| Compound | Symmetry | Method | Highest phonon energy ħω_max [meV] |
|---|---|---|---|
| Nb3Mo5 | Im-3m | r²SCAN | 33 |